{"formula": "free-standing (001) slab of monoclinic (P21/c) Hf0.5Zr0.5O2 with 6 cation layers", "case": "Hf and Zr in alternate planes, 2×1 cell, bare, doped with 1 Y for Hf and 1 interstitial H per 53 Å² cell, dopants in the middle layers", "xc": "one-shot HSE06 on r2SCAN+rVV10 orbitals and geometries", "remark": "not checked against measurements", "E_sol (bixbyite Y2O3 and H2O consumed, monoclinic HfO2 released) [eV per Y]": 0.188}
{"formula": "free-standing (001) slab of antipolar orthorhombic (Pbca) ZrO2 with 6 cation layers", "case": "indexed on a 10.1 × 5.3 × 5.1 Å cell, bare, doped with 2 Y for Zr and 1 O vacancy per 53 Å² cell, dopants in the second cation layer", "xc": "r2SCAN on r2SCAN+rVV10 geometries", "remark": "not checked against measurements", "solution energy E_sol with respect to C-type Y2O3 and monoclinic ZrO2 [eV per Y]": -0.195, "ΔE_vac(doped) − ΔE_vac(undoped) with ΔE_vac taken as dopant-side face minus far face [eV]": 1.10}
{"formula": "free-standing slab model of the anatase (I41/amd) TiO2 (101) surface containing 6 cation layers", "case": "2×1 cell, bare, doped with 1 Y for Ti and 1 interstitial H per 39 Å² cell, dopants in the outermost cation layer", "xc": "PBEsol on r2SCAN+rVV10 geometries", "remark": "not checked against measurements", "solution energy (taking up bixbyite Y2O3 and H2O and giving off rutile TiO2) [eV per Y]": -0.029, "ΔE_vac(doped) − ΔE_vac(undoped) with ΔE_vac taken as dopant-side face minus far face [eV]": -1.45}